With transition-state theory on r2SCAN+rVV10, we obtain for TiBr4 adsorbed on a full inhibitor layer of butanethiol (bound by BuSH → C4H9S* + ½ H2; 6.1 per nm²), less one molecule per cell, on clean copper (111) surface (1.48 nm² cell, gas at 10 Pa) (remark: not checked against measurements; with estimated vibrations) a log₁₀ of the equilibrium fractional surface coverage of the undissociated molecule at 400 °C, reactions excluded of -7.4.